With r2SCAN, we obtain for Ti4N5 (I4/m) (species: N2, start: crystal) (remark: the crystal is unstable) an energy required to liberate one N2 molecule of -0.03 eV per molecule.